First-principles data

[transition-state theory on HSE06-D3(BJ)//r²SCAN+rVV10 with a CCSD(T) cluster correction] a-SiO₂ (4.1 OH/nm²), etch step (*O)3SiF + CH2F2(g) → (*O)2SiF2 + *OCH2F (CH2F2 breaking the Si-O back bond), at the silicon atom that originally has one 1.58 Å Si-F bond and 1.60, 1.61 and 1.63 Å Si-O bonds, losing the 1.63 Å bond, 1.45 nm² per cell (remark: r2SCAN+rVV10 missed its lab check on barriers; a lower path may exist; one patch of a glass that a learned potential made; one site of one small amorphous model; the reference surface relaxed to a lower form; the surface is metastable, as it has a lower form): log10 of the rate of crossing the barrier in s⁻¹ (from the gas at 1 Torr, per free site, 25 °C) = -39.9, log10 of the rate of crossing the barrier in s⁻¹ (from the gas at 1 Torr, per free site, 250 °C) = -21.9, log10 of the rate of crossing the barrier in s⁻¹ (from the gas at 1 Torr, per free site, 600 °C) = -12.1, log10 of the rate constant of crossing the barrier in s⁻¹ (from the adsorbed state, 25 °C) = -35.0, log10 of the rate constant of crossing the barrier in s⁻¹ (from the adsorbed state, 250 °C) = -14.8, log10 of the rate constant of crossing the barrier in s⁻¹ (from the adsorbed state, 600 °C) = -4.0
[transition-state theory on HSE06-D3(BJ)//r²SCAN+rVV10] H/Si(100)-(2×1) with H-Si-Si-H dimers, etch step (*Si)2(*SiH)Si(NH2) + H2O(g) → (*Si)2Si(NH2)(OH) + *SiH2 (H2O breaking the Si-Si dimer bond), computational cell spanning 1.18 nm² in the surface plane (remark: r2SCAN+rVV10 missed its lab check on barriers): log10 of the rate of crossing the barrier in s⁻¹ (from the gas at 1 Torr, per free site, 25 °C) = -15.8, log10 of the rate of crossing the barrier in s⁻¹ (from the gas at 1 Torr, per free site, 250 °C) = -8.2, log10 of the rate of crossing the barrier in s⁻¹ (from the gas at 1 Torr, per free site, 600 °C) = -4.1, log10 of the rate constant of crossing the barrier in s⁻¹ (from the adsorbed state, 25 °C) = -9.9, log10 of the rate constant of crossing the barrier in s⁻¹ (from the adsorbed state, 250 °C) = -0.5
[transition-state theory on RPBE//r²SCAN+rVV10] (OH + H)/Si₀.₅Ge₀.₅(100) (one Si–OH and one Ge–H per dimer, alternate sides of the row), etch step (*Ge)2(*GeH)Si(OH) + HF(g) → (*Ge)2(*GeH)SiF + H2O(g) (HF replacing OH), at the silicon atom that originally has one 1.66 Å Si-O bond and 2.39, 2.39 and 2.46 Å Si-Ge bonds, losing the 1.66 Å bond, 1.22 nm² per cell (remark: r2SCAN+rVV10 missed its lab check on barriers; one random arrangement of the alloy): log10 of the rate of crossing the barrier in s⁻¹ (from the gas at 1 Torr, per free site, 25 °C) = -12.0, log10 of the rate of crossing the barrier in s⁻¹ (from the gas at 1 Torr, per free site, 250 °C) = -5.9, log10 of the rate of crossing the barrier in s⁻¹ (from the gas at 1 Torr, per free site, 600 °C) = -2.7, log10 of the rate constant of crossing the barrier in s⁻¹ (from the adsorbed state, 25 °C) = -6.3, log10 of the rate constant of crossing the barrier in s⁻¹ (from the adsorbed state, 250 °C) = 1.7
[transition-state theory on HSE06-D3(BJ)//r²SCAN+rVV10] β-Si₃N₄(0001) with NH₂ and NH coverages of 6.0 and 6.0 nm⁻², etch step (*N)2SiF2 + MeOH(g) → (*N)SiF2(OCH3) + *NH (MeOH breaking the Si-N back bond; once the site has reacted with 1 HF; the site also has a dative bond to *NH2), computational cell spanning 1.50 nm² in the surface plane (remark: r2SCAN+rVV10 missed its lab check on barriers): log10 of the rate of crossing the barrier in s⁻¹ (from the gas at 1 Torr, per free site, 25 °C) = -24.1, log10 of the rate of crossing the barrier in s⁻¹ (from the gas at 1 Torr, per free site, 250 °C) = -13.7, log10 of the rate of crossing the barrier in s⁻¹ (from the gas at 1 Torr, per free site, 600 °C) = -8.0, log10 of the rate constant of crossing the barrier in s⁻¹ (from the adsorbed state, 25 °C) = -22.2, log10 of the rate constant of crossing the barrier in s⁻¹ (from the adsorbed state, 250 °C) = -8.2, log10 of the rate constant of crossing the barrier in s⁻¹ (from the adsorbed state, 600 °C) = -0.7